crystal; symmetry; case; method; result
luzonite Ga₀.₇₅Al₀.₂₅As; -; Mo replacing Ga (MoGa), ordered alloy; HSE06 hybrid DFT; "d_NN(Mo–As) at q = +1 2.47 Å; Δr(Mo) from the lattice site, q = +1 0.02 Å; d_NN(Mo–As) at q = 0 2.46 Å; Δr(Mo) from the lattice site, q = 0 0.01 Å; d_NN(Mo–As) at q = -1 2.53 Å; Δr(Mo) from the lattice site, q = -1 0.06 Å"
ordered AlSb₀.₁₂₅As₀.₈₇₅; F4̄3m, #216; Mo replacing Al (MoAl), ordered alloy, 16e, local environment 3As+1Sb, average bond 2.49 Å; r2SCAN meta-GGA; "d_NN(Mo–As) at q = +1 2.49 Å; Δr(Mo) from the lattice site, q = +1 0.10 Å; d_NN(Mo–As) at q = 0 2.51 Å; Δr(Mo) from the lattice site, q = 0 0.20 Å"